Calculated properties

Task: estimate the ωB97M-V//ωB97X-D3(BJ) result for gaseous Zr(OMe)3(OSiMe3) (name: trimethoxo(trimethylsiloxo)zirconium) (remark: the ion is at best metastable).
Answer: Zr 4d share of the extra electron's orbital in the relaxed anion 56 %, Zr 5s share of the extra electron's orbital in the relaxed anion 29 %, O 2p share of the extra electron's orbital in the relaxed anion 5 %, share of the extra electron's orbital in the relaxed anion that lies outside the free atoms' occupied shells 6 % and root-mean-square radius of the extra electron's orbital in the relaxed anion 2.0 Å